DFT results

[GFN1-xTB (tight binding)] indium gallium phosphide (InGaP2) (P-4m2): shear modulus (Hill average) = 30.95 GPa, Young's modulus (Hill average) = 81.24 GPa, elastic constant C11 = 115.4 GPa, elastic constant C12 = 41.49 GPa, elastic constant C13 = 58.09 GPa, elastic constant C33 = 104.0 GPa